{"compound": "iridium (Ir)", "space_group": "Fm3̄m", "system": "kink in the close-packed A ledge with a square microfacet on the (111) surface plane, calculated on vicinal (9 7 13) with 9.1 Å wide terraces and a kink–kink distance of 6.8 Å, no reconstruction", "method": "DFT (PBEsol)", "remark": "the same calculation in r2SCAN+rVV10 missed its lab check; not converged with the slab's thickness or the k-mesh", "kink formation energy Ek [meV]": 283, "average thermal kink spacing estimated at 25 °C for non-interacting kinks [nm]": 8100, "average thermal kink spacing estimated at 200 °C for non-interacting kinks [nm]": 140, "average thermal kink spacing estimated at 400 °C for non-interacting kinks [nm]": 18}
{"compound": "cluster of 3 Fe atoms on W(110) precovered with 0.5 ML of O at threefold sites in a (2×1) pattern", "system": "lowest-energy isomer located, incl. any surface reaction", "method": "RPBE", "remark": "the same calculation in r2SCAN+rVV10 missed its lab check; it reacts with the surface, and a lower structure may well be missing", "average adatom–adatom binding energy per atom of the cluster, isolated-adatom reference (positive = attractive) [eV]": 0.58, "formation energy per atom with respect to bulk metal [eV]": 0.73, "per-atom atomisation energy of the adsorbed cluster into gas-phase atoms, leaving the clean slab [eV]": 3.54}
{"compound": "near-interface V_Al, SiO₂ on the polar faces of Al₀.₂₅Ga₀.₇₅N", "system": "Al₀.₂₅Ga₀.₇₅N side of interface 1 (metal face (0001), against SiO₂), 5.8 Å deep, coordinated by 4 N", "method": "HSE06 hybrid DFT", "remark": "one site in one model", "total spin magnetisation in charge state -2 [Bohr magnetons]": 1, "d_min(N–N) across the vacancy, q = -2 [Å]": 3.44, "maximum Hirshfeld spin moment on a single atom (N), charge state -2 [Bohr magnetons]": 0.75}
{"compound": "HfO2", "space_group": "Pca21", "system": "Zr on Hf's site next to interstitial H, charge -1, C1 symmetry, atom: the defect's H, with 2 Hf, 1 Zr and 5 O as neighbours", "method": "r2SCAN meta-GGA", "largest eigenvalue of the on-site force-constant matrix (all other atoms held fixed) [eV/Å²]": 8.98, "on-site force constant along the intermediate principal axis (all other atoms fixed) [eV/Å²]": 6.51, "on-site IFC (softest axis, other atoms fixed) [eV/Å²]": 4.19, "decrease in harmonic zero-point energy on replacing hydrogen with deuterium [meV]": 71}